DFT results

- Y2RuSnC [P4/mmm]: r2SCAN meta-GGA wavelength (dip in reflectance) 570 nm, reflectance (dip in reflectance) 49 %
- Ti6CP2 [C2/m]: r2SCAN meta-GGA states at the Fermi level 0.70 per eV per atom
- Rb3Ce2NdS6 [C2/m]: r²SCAN+rVV10 mean Bader charge (Rb) 0.80 e, mean Bader charge (Ce) 1.89 e, mean Bader charge (Nd) 1.96 e, mean Bader charge (S) -1.36 e
- GaSiTe3 [C2/m]: r2SCAN meta-GGA r2SCAN gap without the coupling 0.45 eV
- Y2NiPtO6 [P2_1/c]: r²SCAN+U other spins edge below the valence band top 0.19 eV, other spins edge above the conduction band bottom 0.10 eV
- MgAg3 [I4/mmm]: r2SCAN meta-GGA colour CIELAB (L*) 96, colour CIELAB (a*) -6, colour CIELAB (b*) 30, colour CIELAB (C*) 31
- NbNiTe2 [P2_1/c]: r²SCAN+rVV10 resistivity times mean free path along worst axis 82.1 ×10⁻¹⁶ Ω m²
- Sc2VTe4 [Cm]: r²SCAN+rVV10 sizes of spin moments (with spin-orbit coupling, V) 2.46 μB
- HgCdBr2 [R-3m]: r²SCAN+rVV10 distance to the next valence band 2.02 eV
- RbIrIO6 [P312]: r2SCAN meta-GGA site moments (Ir) 0.44 μB
- SrAg4Bi2 [R-3m]: r2SCAN meta-GGA absorption of a small sphere in water (400 to 700 nm) 13 μm²/μm³, absorption of a small sphere in water (700 to 1350 nm) 3.0 μm²/μm³
- ZrRuPdAl [F-43m]: r2SCAN meta-GGA energy of formation -0.75 eV/atom
- CaLaY2In4 [R-3m]: r2SCAN meta-GGA electrons per atom (filled shells, In 5s) 1.3, band centre from the Fermi level (filled shells, In 5s) -5.64 eV, electrons per atom (filled shells, In 5p) 2.3, band centre from the Fermi level (filled shells, In 5p) -1.90 eV
- BaSrCa2Pt [P4/mmm]: r2SCAN meta-GGA reflectance (450 nm) 48 %, reflectance (550 nm) 43 %, reflectance (633 nm) 54 %, reflectance (650 nm) 54 %
- Cs2KTbF6 [I4/m]: r2SCAN meta-GGA hole mass (in the ab plane) 18 m_e, hole mass (along c) 26 m_e
- BaCu4As2 [R-3m]: r2SCAN meta-GGA states at the Fermi level per eV per atom of its element (Ba 5d) 0.49, states at the Fermi level per eV per atom of its element (Cu 3d) 0.075, states at the Fermi level per eV per atom of its element (As 4s) 0.010, states at the Fermi level per eV per atom of its element (As 4p) 0.23
- La4Sb2AsS [P2/m]: r²SCAN+rVV10 mean interband ε2 from 800 to 2500 nm 1.8
- ScZnIn2 [Ama2]: r2SCAN meta-GGA wavelength (dip in reflectance) 410 nm, reflectance (dip in reflectance) 53 %
- Na2CeAs2 [P-3m1]: HSE06 hybrid DFT calculated band gap 1.16 eV
- C18H20CdN6O8 [P-1]: r²SCAN+rVV10 mean Bader basin volume (Cd) 15.2 Å³, mean Bader basin volume (C) 9.1 Å³, mean Bader basin volume (O) 17.1 Å³, mean Bader basin volume (N) 12.8 Å³, mean Bader basin volume (H) 3.8 Å³
- Mg8Pt2Zn [Immm]: r2SCAN meta-GGA states at Fermi level with spin-orbit coupling 0.34 per eV per atom, cohesive energy with spin-orbit coupling 2.74 eV/atom
- lonsdaleite-type tin, Sn-119 Moessbauer spectrometry: r2SCAN meta-GGA isomer shift against CaSnO3 or SnO2 (Sn) 1.98 mm/s, quadrupole splitting (Sn) -0.08 mm/s, field gradient Vzz (Sn) 0.92 ×10²¹ V/m², field gradient's asymmetry (Sn) 0.00
- Cs2LiPaSe4 [P2/m]: r²SCAN+rVV10 mean Bader charge (Cs) 0.77 e, mean Bader charge (Li) 0.91 e, mean Bader charge (Pa) 2.18 e, mean Bader charge (Se) -1.16 e
- SmRhGe [Pnma]: r2SCAN meta-GGA unscreened plasma energy of free electrons 2.99 eV, least unscreened plasma energy over polarisations 2.69 eV, lowest plasmon 15.68 eV, sunlight absorbed by an opaque piece 49 %, daylight through a 10 nm film 28 %, width of hyperbolic range 0.00 eV